{"compound": "hexagonal KBeP", "space_group": "P6̄m2", "method": "vdW-DF2", "formation energy from the elements [eV atom⁻¹]": -0.60}
{"compound": "monoclinic Co₂AlNi₂", "space_group": "C2/m", "method": "SevenNet-0 (machine-learned potential)", "formation energy from the elements [eV atom⁻¹]": -0.26}
{"compound": "rhombohedral Hf₂AlC", "space_group": "R3m", "method": "HSE", "formation energy from the elements [eV atom⁻¹]": -0.76}
{"compound": "tetragonal MgY₂Li", "space_group": "P4mm", "method": "r²SCAN", "formation energy from the elements [eV atom⁻¹]": 0.02}
{"compound": "orthorhombic Ba₂SnS₄", "space_group": "Ama2", "method": "HSE", "remark": "doubtful: it includes the strain energy of another functional's geometry", "formation energy from the elements [eV atom⁻¹]": -1.60}
{"compound": "rhombohedral Mg₂GaBiO₆", "space_group": "R3", "method": "RPA@r²SCAN", "formation energy from the elements [eV atom⁻¹]": -2.07}
{"compound": "tetragonal HfTaN₂", "space_group": "I4₁/amd", "method": "SevenNet-0 (machine-learned potential)", "formation energy from the elements [eV atom⁻¹]": -1.36}
{"compound": "monoclinic ordered GeS₁.₅Se₀.₅", "space_group": "Pm", "method": "rev-vdW-DF2", "formation energy from the elements [eV atom⁻¹]": -0.27}
{"compound": "monoclinic K₃Sc₃Se₂STe₃", "space_group": "Cm", "method": "GGA-PBEsol", "formation energy from the elements [eV atom⁻¹]": -1.46}
{"compound": "Al3B3As4Sb2", "space_group": "P3m1", "method": "SevenNet-l3i5+D3(BJ) (machine-learned potential)", "formation energy from the elements [eV atom⁻¹]": 0.06}
{"compound": "trigonal In₅GaAs₆", "space_group": "P3m1", "method": "GGA-PBEsol", "formation energy from the elements [eV atom⁻¹]": -0.19}
{"compound": "MgPt3O6", "space_group": "Cmmm", "method": "r²SCAN", "formation energy from the elements [eV atom⁻¹]": -1.16}
{"compound": "CaLuZn4", "space_group": "F-43m", "method": "N12", "formation energy from the elements [eV atom⁻¹]": -0.24}
{"compound": "rhombohedral MgZn₄SSe₄", "space_group": "R3m", "method": "PET-OMat-S (machine-learned potential)", "formation energy from the elements [eV atom⁻¹]": -0.82}
{"compound": "monoclinic TaSnSi₂CGe₃", "space_group": "Cm", "method": "GGA-PBEsol", "formation energy from the elements [eV atom⁻¹]": 0.40}
{"compound": "cubic Ca₆GeO₈", "space_group": "Fm3̄m", "method": "vdW-DF", "remark": "doubtful: it includes the strain energy of another functional's geometry", "formation energy from the elements [eV atom⁻¹]": -3.04}
{"compound": "trigonal Be₃CdZn₂S₆", "space_group": "P3m1", "method": "GGA-PBEsol", "formation energy from the elements [eV atom⁻¹]": -0.85}
{"compound": "triclinic CaAuF₅", "space_group": "P1̄", "method": "optPBE-vdW", "formation energy from the elements [eV atom⁻¹]": -2.42}
{"compound": "orthorhombic MnSn₄", "space_group": "Fmmm", "method": "r²SCAN", "formation energy from the elements [eV atom⁻¹]": 0.05}
{"compound": "Zr2Mo2C3Si", "space_group": "Imm2", "method": "HSE", "remark": "doubtful: it includes the strain energy of another functional's geometry", "formation energy from the elements [eV atom⁻¹]": -0.07}
{"compound": "Y3AuZn2", "space_group": "P4/mmm", "method": "AM05", "formation energy from the elements [eV atom⁻¹]": -0.52}
{"compound": "tetragonal LiAg₂SbS₄", "space_group": "I4̄", "method": "MS2", "remark": "doubtful: it includes the strain energy of another functional's geometry", "formation energy from the elements [eV atom⁻¹]": -0.37}
{"compound": "BeZnS2", "space_group": "P-4m2", "method": "SG4", "formation energy from the elements [eV atom⁻¹]": -0.85}
{"compound": "SrO4", "space_group": "P2/m", "method": "r²SCAN", "formation energy from the elements [eV atom⁻¹]": -0.99}
{"compound": "orthorhombic MgZn₂O₃", "space_group": "Immm", "method": "r²SCAN", "formation energy from the elements [eV atom⁻¹]": -2.05}
{"compound": "tetragonal Sc₄BiSb₃Se₄", "space_group": "I4mm", "method": "GGA-PBEsol", "formation energy from the elements [eV atom⁻¹]": -1.12}
{"compound": "monoclinic K₂HgSnSSe₃", "space_group": "Cm", "method": "r²SCAN", "formation energy from the elements [eV atom⁻¹]": -0.82}
{"compound": "Ag2CdSiSe2Te2", "space_group": "C2", "method": "HSE", "formation energy from the elements [eV atom⁻¹]": -0.37}
{"compound": "SnPbAuI7", "space_group": "P1", "method": "DFT-LDA", "remark": "doubtful: it includes the strain energy of another functional's geometry", "formation energy from the elements [eV atom⁻¹]": -0.67}
{"compound": "K2Li2ZrTe4", "space_group": "C222", "method": "PET-OMat-S+D3(BJ) (machine-learned potential)", "formation energy from the elements [eV atom⁻¹]": -0.99}
{"compound": "rhombohedral BaNiLiGa", "space_group": "R3m", "method": "DFT-LDA", "remark": "doubtful: it includes the strain energy of another functional's geometry", "formation energy from the elements [eV atom⁻¹]": -0.23}
{"compound": "cubic HfSi", "space_group": "Fm3̄m", "expt.": "HfSi (Pnma): formation enthalpy -34 kcal/mol (298 K, listed as formation energy)", "method": "RPA@r²SCAN", "formation energy from the elements [eV atom⁻¹]": -0.46}